{"compound": "dried amorphous SiO2, with strained, exposed Si and 1.4 free OH per nm²", "system": "C atom (in C3H5O2; bonded to 2 O and C) of reacted EtCOOH (split into C3H5O2 (on Si) and H (on O)), coverage 0.69 per nm²", "method": "r²SCAN on r²SCAN+rVV10 geometries", "remark": "one small patch, and a learned potential made the glass; the surface is metastable, as it has a lower form; other products may be lower; less sure, as electrons probably drifted into a level that the hole pulls down", "Bader charge of C (with the core hole, counting its charge) [e]": 0.48, "adsorbate's gain of Bader electrons with the core hole (which overstates the charge transfer)": 0.12}